| compound | space group | functional | total magnetic moment per atom [Bohr magnetons per atom] |
|---|---|---|---|
| cubic TiPtSi | #216 | r2SCANh | 0.00 |
| hexagonal RbNb$_6$S$_8$ | #174 | r2SCAN meta-GGA | 0.00 |
| TlNi8F24 | Pm-3 | r2SCAN meta-GGA | 0.33 |
| orthorhombic PtI$_2$ | #53 | r2SCAN meta-GGA | 0.00 |